Formula & Space group & System & Method & Work function [eV] \\
\hline
MnAl5 & R-3c & (11-26) surface & r²SCAN & 4.18 \\